Computed values

[r²SCAN] MgIn(CN2)N (R3m, No. 160): net moment = 0.0 μB/atom
[r²SCAN] TaHS (P-3m1, No. 164): net moment = 0.0 μB/atom